DFT results

r²SCAN gives LaCeN2 (space group R-3m) (remark: the magnetic order is undecided) a magnetic moment per atom of 0.00 μ_B/atom.

r²SCAN gives Ba2La2Se5 (space group Cmce) a magnetic moment per atom of 0.00 μ_B/atom.

r²SCAN predicts that ScNb₄C₄ (space group #87) has a magnetic moment per atom of 0.00 μ_B/atom.

r2SCANh gives Ga18O19(AsO4)5(NO3) (space group P1) a magnetic moment per atom of 0.00 μ_B/atom.

r²SCAN gives TmMnGe (space group #62) (remark: 4f moments left out) a magnetic moment per atom of 0.00 μ_B/atom.

PBEsol gives Fe5Si2B (space group I4/mcm) (remark: the magnetic order is undecided) a magnetic moment per atom of 0.96 μ_B/atom.

r²SCAN gives Sc₅Tl₄ (space group #193) (remark: the magnetic order is undecided) a magnetic moment per atom of 0.10 μ_B/atom.

HSE06 predicts that CrGeSbO₆ (space group #113) has a magnetic moment per atom of 0.00 μ_B/atom.

HSE06 gives orthorhombic K₂SO₄ a magnetic moment per atom of 0.00 μ_B/atom.

r²SCAN predicts that GaRu₂O₆ (space group #150) has a magnetic moment per atom of 0.00 μ_B/atom.

HSE06 predicts that ordered AgTe₁.₅S₀.₅ (space group #14) has a magnetic moment per atom of 0.00 μ_B/atom.

r²SCAN predicts that Y2Co2O7 (space group Fd-3m) has a magnetic moment per atom of 0.00 μ_B/atom.

r2SCAN+rVV10 predicts that AgCdGaTe₃ (space group #20) has a magnetic moment per atom of 0.00 μ_B/atom.

r²SCAN gives Pd₃CuGa (space group #63) a magnetic moment per atom of 0.00 μ_B/atom.

r2SCAN+U predicts that Co₂V₂O₇ (space group #14) has a magnetic moment per atom of 0.00 μ_B/atom.

r²SCAN predicts that ThPdGa₅ (space group #123) has a magnetic moment per atom of 0.00 μ_B/atom.